Simulation summary

Crystal & Space group & Case & Functional & Remark & Highest zone-center phonon [cm-1] \\
\hline
nickel diselenide & P$\bar{3}$m1 & (0001) biaxial strain, ε = +1.2% & rVV10 & without LO-TO splitting & 240 \\